VSe2/GaSe monolayer
functional: r²SCAN+rVV10
rigid work of separation: 0.247 J/m^2
equilibrium interlayer distance d_eq: 3.52 Å
contact work function: 5.22 eV
E_vac(with sheet) − E_vac(without sheet): -0.159 eV